First-principles data

Na$_2$OsO$_5$ (space group Cc, #9) | r²SCAN | electron density-of-states effective mass 6.4 m_0 | CB effective density of states at room temperature 4e+20 cm⁻³ | gap to the next-higher conduction band 0.00 eV | hole effective mass 11 m_0 | valence-band density-of-states effective mass 14 m_0 | effective density of states in the valence band at room temperature 1.3e+21 cm⁻³
LiTlGeF$_6$ (space group P312, #149) | r²SCAN | electron density-of-states effective mass 2.0 m_0 | CB effective density of states at room temperature 7e+19 cm⁻³ | gap to the next-higher conduction band 1.48 eV | hole effective mass 1.5 m_0 | valence-band density-of-states effective mass 2.3 m_0 | effective density of states in the valence band at room temperature 9e+19 cm⁻³
ZrSn$_3$F$_{10}$ (space group Cmcm, #63) | r²SCAN | electron density-of-states effective mass 2.6 m_0 | CB effective density of states at room temperature 1e+20 cm⁻³ | gap to the next-higher conduction band 0.23 eV | hole effective mass 9.9 m_0 | valence-band density-of-states effective mass 10 m_0 | effective density of states in the valence band at room temperature 7.9e+20 cm⁻³
CsBiO$_3$ (space group R-3, #148) | r²SCAN | electron density-of-states effective mass 0.54 m_0 | CB effective density of states at room temperature 9.9e+18 cm⁻³ | gap to the next-higher conduction band 2.04 eV | hole effective mass 10 m_0 | valence-band density-of-states effective mass 25 m_0 | effective density of states in the valence band at room temperature 3.1e+21 cm⁻³